First-principles data

MoNbS4 (P-6m2, #187), neutral Mo vacancy, 24-atom supercell by DFT (LDA) => density of states within about 0.4 eV of the Fermi level 0.718 states/eV per atom
TaSiC2 (R3m, #160) by optB88-vdW => density of states within about 0.4 eV of the Fermi level 0.338 states/eV per atom